Computed values

According to MACE-MPA-0 (machine-learned potential), AlGa7C2O8 in P1 has a G_VRH of 41.72 GPa, an E_Hill of 106.8 GPa, a highest phonon frequency at q = 0 for the cell used in the calculation of 715.3 1/cm, an energy relative to the composition-weighted average of Al₄CO₄ and Ga₄CO₄ in their Cmc21 forms of 1.737 meV atom⁻¹, a Hill-averaged Poisson ratio of 0.280 and a longitudinal acoustic velocity (polycrystalline average) of 5.543 km s⁻¹.

According to PET-OMat-S (machine-learned potential), tetragonal Ta-Co-Ni compound Ta₈CoNi₃ in P422, tetragonal has a G_VRH of 71.72 GPa, an E_Hill of 192.8 GPa, a highest phonon frequency at q = 0 for the cell used in the calculation of 329.8 1/cm, an energy relative to the composition-weighted average of Ta₂Co and Ta₂Ni in their I4/mcm forms of -0.531 meV atom⁻¹, a Hill-averaged Poisson ratio of 0.344 and a longitudinal acoustic velocity (polycrystalline average) of 4.492 km s⁻¹.

According to MACE-MPA-0 (machine-learned potential), monoclinic gadolinium aluminate in C2/m, monoclinic has a G_VRH of 61.60 GPa, an E_Hill of 161.2 GPa, a highest phonon frequency at q = 0 for the cell used in the calculation of 676.8 1/cm, a Hill-averaged Poisson ratio of 0.308, a longitudinal acoustic velocity (polycrystalline average) of 6.180 km s⁻¹ and a polycrystalline shear wave velocity of 3.256 km s⁻¹. In experiments on GdAlO3 (perovskite structure, Pnma), the longitudinal speed of sound is 6.75 km/s (polycrystal) and the transverse speed of sound is 4.01 km/s (polycrystal). In experiments on GdAlO3 (perovskite, Pnma), the shear modulus is 120 GPa (isotropic aggregate).

According to MACE-MPA-0 (machine-learned potential), monoclinic ordered In₀.₅Ga₀.₅AlO₃ in Cm, monoclinic has a G_VRH of 70.76 GPa, an E_Hill of 183.4 GPa, a Hill-averaged Poisson ratio of 0.296, a longitudinal acoustic velocity (polycrystalline average) of 7.007 km s⁻¹, a polycrystalline shear wave velocity of 3.772 km s⁻¹ and a Debye temperature from elastic wave velocities of 560.9 K.

According to r2SCAN+D4, zinc-blende copper(I) bromide has a G_VRH of 10.94 GPa, an E_Hill of 30.68 GPa, a second-order elastic constant C11 of 60.02 GPa, a second-order elastic constant C12 of 48.10 GPa, a second-order elastic constant C44 of 16.42 GPa and a Hill-averaged Poisson ratio of 0.402. In experiments on it, the C11 is 43.5 GPa, the C12 is 34.9 GPa and the C44 is 14.7 GPa.

At the GFN1-xTB (tight binding) level, diamond-cubic Ge in Fd-3m shows a G_VRH of 32.27 GPa, an E_Hill of 83.92 GPa, a second-order elastic constant C11 of 104.1 GPa, a second-order elastic constant C12 of 53.10 GPa, a second-order elastic constant C44 of 37.79 GPa and a Hill-averaged Poisson ratio of 0.300. In experiments on Ge (Fd-3m), the shear modulus is 54.8 GPa, the Young's modulus is 133 GPa (single crystal, 298 K, whisker, along its axis), the C11 is 128.35 GPa (single crystal, 298 K), the C12 is 48.3 GPa (diamond, 300 K), the C44 is 67 GPa (cubic, single crystal, 298 K, adiabatic) and the Poisson's ratio is 0.27 (diamond, 300 K).

According to MACE-MPA-0+D3(BJ) (machine-learned potential), monoclinic AsIn₃NP in Cm, monoclinic has a G_VRH of 26.30 GPa, an E_Hill of 70.74 GPa, a Hill-averaged Poisson ratio of 0.345, an empirically estimated Vickers hardness of 3.971 GPa, a longitudinal acoustic velocity (polycrystalline average) of 4.407 km s⁻¹ and a polycrystalline shear wave velocity of 2.143 km s⁻¹.

According to MACE-MPA-0 (machine-learned potential), rhombohedral ordered In₀.₅Ga₀.₂₅Al₀.₂₅Sb in R3m, rhombohedral has a G_VRH of 20.44 GPa, an E_Hill of 53.11 GPa, a second-order elastic constant C11 of 76.52 GPa, a second-order elastic constant C12 of 29.32 GPa, a second-order elastic constant C13 of 25.20 GPa and a second-order elastic constant C33 of 84.15 GPa.

According to PET-MAD-S 1.6 (machine-learned potential), rhombohedral ordered CdS₀.₂Se₀.₄Te₀.₄ in R3m, rhombohedral has a G_VRH of 15.31 GPa, an E_Hill of 41.18 GPa, a second-order elastic constant C11 of 68.77 GPa, a second-order elastic constant C12 of 33.27 GPa, a second-order elastic constant C13 of 30.24 GPa and a second-order elastic constant C33 of 74.32 GPa.

At the PET-OMat-S (machine-learned potential) level, orthorhombic Cd₃CoS₂Se₂ in Amm2, orthorhombic shows a G_VRH of 17.61 GPa, an E_Hill of 47.37 GPa, a highest phonon frequency at q = 0 for the cell used in the calculation of 274.6 1/cm, an energy relative to the composition-weighted average of Cd₃CoS₄ and Cd₃CoSe₄ in their Amm2 forms of 4.205 meV atom⁻¹, a Hill-averaged Poisson ratio of 0.345 and a longitudinal acoustic velocity (polycrystalline average) of 3.866 km s⁻¹.

According to PET-OMat-S (machine-learned potential), Zn3CdTe4 in P-43m has a G_VRH of 18.26 GPa, an E_Hill of 47.70 GPa, an energy relative to the composition-weighted average of CdTe and ZnTe in their F4̄3m forms of 8.608 meV atom⁻¹, a Hill-averaged Poisson ratio of 0.306, a longitudinal acoustic velocity (polycrystalline average) of 3.463 km s⁻¹ and a polycrystalline shear wave velocity of 1.830 km s⁻¹.

At the PET-OMAD-S (machine-learned potential) level, monoclinic HgMgS₄Se₂Zn₄ in Cm, monoclinic shows a G_VRH of 23.34 GPa, an E_Hill of 62.45 GPa, a highest phonon frequency at q = 0 for the cell used in the calculation of 354.3 1/cm, an energy relative to the composition-weighted average of HgZn₅S₄Se₂ and HgMg₅S₄Se₂ in their Cm forms of 5.846 meV atom⁻¹, a Hill-averaged Poisson ratio of 0.338 and a longitudinal acoustic velocity (polycrystalline average) of 4.396 km s⁻¹.

According to PET-OMat-S (machine-learned potential), tetragonal ordered Hf₀.₅Zr₂.₅N₄ in I4̄, tetragonal has a G_VRH of 23.14 GPa, an E_Hill of 65.32 GPa, a highest phonon frequency at q = 0 for the cell used in the calculation of 761.7 1/cm, an energy relative to the composition-weighted average of Hf₃N₄ and Zr₃N₄ in their I4̄3d forms of 0.146 meV atom⁻¹ and a Hill-averaged Poisson ratio of 0.411.

At the PET-OMat-S (machine-learned potential) level, monoclinic C₃N₃NbTi₅ in Cm, monoclinic shows a G_VRH of 163.9 GPa, an E_Hill of 405.6 GPa and a Hill-averaged Poisson ratio of 0.237.

According to DFT-PBE, tetragonal ordered CdSe₀.₅S₀.₅ in P4̄m2, tetragonal has a G_VRH of 14.91 GPa, an E_Hill of 40.69 GPa, an energy relative to the composition-weighted average of CdSe and CdS in their F4̄3m forms of 5.750 meV atom⁻¹, a Hill-averaged Poisson ratio of 0.365, a longitudinal acoustic velocity (polycrystalline average) of 3.751 km s⁻¹ and a polycrystalline shear wave velocity of 1.731 km s⁻¹.

According to MACE-MPA-0 (machine-learned potential), monoclinic In-Au-Sn compound In₃AuSn in Cm, monoclinic has a G_VRH of 7.61 GPa, an E_Hill of 21.40 GPa, a Hill-averaged Poisson ratio of 0.406, a longitudinal acoustic velocity (polycrystalline average) of 2.368 km s⁻¹, a polycrystalline shear wave velocity of 0.940 km s⁻¹ and a Debye temperature from elastic wave velocities of 107.8 K.

At the MACE-MPA-0 (machine-learned potential) level, monoclinic Cd₃Mg₃S₂Se₄ in Cm, monoclinic shows a G_VRH of 15.59 GPa, an E_Hill of 41.94 GPa, a highest phonon frequency at q = 0 for the cell used in the calculation of 296.7 1/cm, an energy relative to the composition-weighted average of MgCdS₂ and MgCdSe₂ in their P3m1 forms of 2.463 meV atom⁻¹, a Hill-averaged Poisson ratio of 0.345 and a longitudinal acoustic velocity (polycrystalline average) of 4.062 km s⁻¹.

At the DFT-r2SCAN level, hexagonal ordered Mg₀.₈₇₅Zn₀.₁₂₅ in P6̄m2, hexagonal shows a G_VRH of 23.37 GPa, an E_Hill of 59.23 GPa, a mixing energy relative to Mg and Zn in the P63/mmc structure of 3.544 meV atom⁻¹, a Hill-averaged Poisson ratio of 0.267, a longitudinal acoustic velocity (polycrystalline average) of 5.647 km s⁻¹ and a polycrystalline shear wave velocity of 3.183 km s⁻¹.

At the PET-OMat-S (machine-learned potential) level, W2Cr2PN3 in P3m1 shows a G_VRH of 160.9 GPa, an E_Hill of 393.5 GPa, a second-order elastic constant C11 of 411.8 GPa, a second-order elastic constant C12 of 99.06 GPa, a second-order elastic constant C13 of 142.1 GPa and a second-order elastic constant C33 of 580.6 GPa.

According to MACE-MPA-0 (machine-learned potential), orthorhombic scandium zirconium iron telluride (Sc₃Zr₃FeTe₂) in Amm2, orthorhombic has a G_VRH of 36.62 GPa, an E_Hill of 94.48 GPa, a Hill-averaged Poisson ratio of 0.290, a longitudinal acoustic velocity (polycrystalline average) of 4.476 km s⁻¹, a polycrystalline shear wave velocity of 2.434 km s⁻¹ and a Debye temperature from elastic wave velocities of 290.8 K.

According to PET-OMat-S (machine-learned potential), Co2Cu in P2/m has a G_VRH of 71.74 GPa and an E_Hill of 189.6 GPa.

At the PET-OMat-S (machine-learned potential) level, orthorhombic niobium titanium carbide (Nb₂TiC₃) in Immm, orthorhombic shows a G_VRH of 167.8 GPa and an E_Hill of 419.1 GPa.

According to PET-MAD-S 1.6 (machine-learned potential), monoclinic Ba₄InScSe₁₀Y₂ in Cm, monoclinic has a G_VRH of 20.73 GPa, an E_Hill of 51.94 GPa, a highest phonon frequency at q = 0 for the cell used in the calculation of 316.6 1/cm, an energy relative to the composition-weighted average of Ba₂YInSe₅ and Ba₂YScSe₅ in their Cmc21 forms of 4.519 meV atom⁻¹, a Hill-averaged Poisson ratio of 0.253 and a longitudinal acoustic velocity (polycrystalline average) of 3.482 km s⁻¹.

According to MACE-MPA-0+D3(BJ) (machine-learned potential), monoclinic tin platinum sulfide (SnPtS₄) in P2/m, monoclinic has a G_VRH of 28.48 GPa, an E_Hill of 72.10 GPa and a Hill-averaged Poisson ratio of 0.266.

At the MACE-MPA-0 (machine-learned potential) level, monoclinic Ge₂N₄Sn in Cc, monoclinic shows a G_VRH of 65.64 GPa, an E_Hill of 173.2 GPa, a Hill-averaged Poisson ratio of 0.320 and an empirically estimated Vickers hardness of 9.912 GPa.

At the PET-OMAD-S (machine-learned potential) level, orthorhombic ordered Mg₀.₅Cd₀.₅S₀.₅Te₀.₃₇₅Se₀.₁₂₅ in Imm2, orthorhombic shows a G_VRH of 14.23 GPa, an E_Hill of 38.79 GPa, a highest phonon frequency at q = 0 for the cell used in the calculation of 327.4 1/cm and an energy relative to the composition-weighted average of MgCdSSe and MgCdSTe in their Pmm2 forms of 5.238 meV atom⁻¹.

At the SevenNet-0+D3(BJ) (machine-learned potential) level, monoclinic ordered Mg₀.₂₅Cd₀.₅Hg₀.₂₅Te in Cm, monoclinic shows a G_VRH of 8.17 GPa, an E_Hill of 22.91 GPa and a Hill-averaged Poisson ratio of 0.402.

According to MACE-MPA-0 (machine-learned potential), hexagonal C₂SiTa in P6₃mc, hexagonal has a G_VRH of 49.43 GPa, an E_Hill of 134.8 GPa, a second-order elastic constant C11 of 244.7 GPa, a second-order elastic constant C12 of 108.1 GPa, a second-order elastic constant C13 of 139.3 GPa and a second-order elastic constant C33 of 225.3 GPa.

At the DFT-PBE level, LaYTa2O8 in P2 shows a G_VRH of 58.86 GPa and an E_Hill of 152.9 GPa.

At the PET-OMat-S (machine-learned potential) level, orthorhombic CHf₂N₂Nb in Pmm2, orthorhombic shows a G_VRH of 148.5 GPa, an E_Hill of 372.5 GPa and a Hill-averaged Poisson ratio of 0.254.

At the PET-OMAD-S (machine-learned potential) level, cubic ordered Al₀.₂₅In₀.₇₅As in P4̄3m, cubic shows a G_VRH of 26.70 GPa, an E_Hill of 69.28 GPa, an energy relative to the composition-weighted average of InAs and AlAs in their F4̄3m forms of 8.077 meV atom⁻¹, a Hill-averaged Poisson ratio of 0.297, an empirically estimated Vickers hardness of 4.032 GPa and a longitudinal acoustic velocity (polycrystalline average) of 4.221 km s⁻¹.

At the DFT-PBE level, TiPN3 in Amm2 shows a G_VRH of 62.51 GPa, an E_Hill of 167.6 GPa, a Hill-averaged Poisson ratio of 0.341, a longitudinal acoustic velocity (polycrystalline average) of 9.152 km s⁻¹, a polycrystalline shear wave velocity of 4.500 km s⁻¹ and a Debye temperature from elastic wave velocities of 639.8 K.